Simulation summary

Within r2SCAN+rVV10, the (001) surface of K2Zn21Se22 (P-4m2) is found to have a semilocal ionization energy of 1.61 eV and an electron affinity χ from a semilocal functional of -0.06 eV.
Within r2SCAN+rVV10, BaBi2Mg2 (I4/mmm) is found to have a shear elastic modulus of 17 GPa and a modulus of elasticity in tension of 45 GPa.
La6MoO12 (R-3) was studied in DFT (r2SCAN), where its hole polaron level depth (ε_pol − E_VBM) equals 1.91 eV and its STH binding energy equals 0.69 eV.
Within DFT (r2SCAN), SiTe2Yb4 (I-42d) is found to have a compression modulus of 45 GPa.
Within DFT (r2SCAN), Be3HgTe4 (P6_3mc) is found to have a compression modulus of 53 GPa.
Ba4Ta6O13 (I4/mmm) was studied in DFT (r2SCAN), where its cell volume per atom equals 14.2 Å3/atom.
The (310) surface of Nb3V (Fm-3m) was studied in r2SCAN+rVV10, where its γ_surf equals 2.71 J/m2.
Within r2SCAN+rVV10, the (110) surface of BeF2 (C2/m) is found to have a valence band maximum below the vacuum level of 10.52 eV.
Ga4HLa4Ni4 (I-42m) (no spin) was studied in DFT (r2SCAN), where its calculated band-gap energy equals 0.00 eV.
IKMg4Te4 (P2_13) was studied in r2SCAN+rVV10, where its formation enthalpy equals -1.08 eV atom⁻¹.
Ti8CdB14Sb (Pmn21) was studied in DFT (r2SCAN), where its theoretical density equals 5.31 g cm⁻³, its decomposition energy ΔE_d (compound minus competing phases) equals 28 meV per atom, its cohesive energy of the solid equals 6.32 eV atom⁻¹ and its DOS at the Fermi level equals 0.17 per eV per atom.
Cu3Mg2SbO6 (C2/m) was studied in hybrid DFT (HSE06), where its calculated minimum direct energy gap equals 2.51 eV and its theoretical density equals 5.30 g cm⁻³.